orthorhombic TiAg (Imma) by HSE06 → total magnetic moment per atom 0.91 μ_B/atom